DFT results

At the vdW-DF-cx level, a neutral La interstitial in La6IrP2Se3 (P-1) (36-atom cell) shows a DOS within ~0.4 eV of EF of 0.518 states/eV per atom.
At the LDA level, Ni substituting for Ir in BaIrO5 (P-1) (1 in 4) shows a DOS within ~0.4 eV of EF of 0.544 states/eV per atom, a DOS spin polarization near EF of -39.12 %, a total spin magnetic moment of the cell of 2.373 Bohr magnetons and a max. atomic spin moment ms of 0.665 Bohr magnetons.
According to PBEsol, ordered Hf0.25Ti0.75MoC2 (#2) has a DOS within ~0.4 eV of EF of 0.329 states/eV per atom.
At the r2SCAN+SOC level, Pt replacing Au (site 1 of 2) in Au4Ba8Rh (#166) (1 out of 8) shows a DOS within ~0.4 eV of EF of 0.708 states/eV per atom.
According to r2SCAN, neutral Pt on the Si site in PtSiY (#62) (periodic cell with 24 atoms) has a DOS within ~0.4 eV of EF of 0.440 states/eV per atom.
According to HISS+SOC, a (100)-oriented surface of gold (Au) (#12) (8.9 Å thin film) has a DOS within ~0.4 eV of EF of 0.275 states/eV per atom.
According to PBEsol, GaIn2Mg7 (#156) has a DOS within ~0.4 eV of EF of 0.364 states/eV per atom.
According to HSE06, a neutral native Y interstitial in InSn5Y8 (#82) (periodic cell with 28 atoms) (remark: doubtful: the average over energy may be far from the value at the Fermi level itself, and can even change the other way) has a DOS within ~0.4 eV of EF of 0.396 states/eV per atom.
At the r2SCAN level, Co replacing Si (site 5 of 5) in CSi5Sn6 (#8) (1 out of 15) shows a DOS within ~0.4 eV of EF of 0.155 states/eV per atom.
According to WC, a neutral vacant Ag site in AgAu3 (#25) (periodic cell with 32 atoms) has a DOS within ~0.4 eV of EF of 0.270 states/eV per atom.
At the HSEsol level, Nb8V (#139) shows a DOS within ~0.4 eV of EF of 1.190 states/eV per atom.
According to PBEsol, Mg replacing Ag (site 3 of 4) in Ag2Cu3In (#156) (1 out of 16) has a DOS within ~0.4 eV of EF of 0.314 states/eV per atom.
At the r2SCAN+rVV10 level, a neutral vacant Ni site in AlHf4Ni (#124) (periodic cell with 24 atoms) shows a DOS within ~0.4 eV of EF of 1.092 states/eV per atom.
At the PBEsol level, CrPt12Sn3 (#123) shows a DOS within ~0.4 eV of EF of 0.658 states/eV per atom, a DOS spin polarization near EF of 40.87 % and a max. atomic spin moment ms of 2.802 Bohr magnetons.
According to r2SCAN+D3(BJ), neutral C in an interstitial position in AlTi2Zn (#123) (periodic cell with 32 atoms) (remark: doubtful: the average over energy may be far from the value at the Fermi level itself, and can even change the other way) has a DOS within ~0.4 eV of EF of 0.786 states/eV per atom.
According to PBEsol, a neutral vacant Ca site in AgCa2Ga6Sn (#115) (periodic cell with 30 atoms) has a DOS within ~0.4 eV of EF of 0.279 states/eV per atom.
According to rMS-RPBEl, Ga replacing Co (site 1 of 2) in Co4Ni15Pt (#123) (25% Ga substitution) has a DOS within ~0.4 eV of EF of 0.983 states/eV per atom, a DOS spin polarization near EF of -60.07 %, a total spin magnetic moment of the cell of 14.83 Bohr magnetons and a max. atomic spin moment ms of 1.906 Bohr magnetons.
At the rev-vdW-DF2 level, CN4Ta5 (#187) shows a DOS within ~0.4 eV of EF of 0.316 states/eV per atom.
According to optB88-vdW, MoPt2Si3 (Pmc21) has a DOS within ~0.4 eV of EF of 0.218 states/eV per atom.
According to r2SCAN, a neutral vacant O site (site 1 of 3) in Ba3CoMn2O9 (#160) (periodic cell with 30 atoms) has a DOS within ~0.4 eV of EF of 0.113 states/eV per atom, a DOS spin polarization near EF of -22.09 %, a total spin magnetic moment of the cell of 8 Bohr magnetons and a max. atomic spin moment ms of 2.874 Bohr magnetons.
According to r2SCAN, Ga2Ge2La (#164) has a DOS within ~0.4 eV of EF of 0.307 states/eV per atom.
At the r2SCAN level, a neutral C vacancy in Hf2ZnC (P21/m) (32-atom cell) shows a DOS within ~0.4 eV of EF of 0.445 states/eV per atom.
According to HSE06, AuSbTe2 (#65) has a DOS within ~0.4 eV of EF of 0.392 states/eV per atom.
According to MS-B86bl, neutral Mo on the Al site (site 5 of 5) in Al9Mo2Ni (#1) (periodic cell with 36 atoms) has a DOS within ~0.4 eV of EF of 0.465 states/eV per atom.